formula  symmetry  functional  total energy with respect to the P2-ordered phase [meV per atom]
ordered In0.5Al0.25Ga0.25P0.5As0.5  #1  HSE06  5.651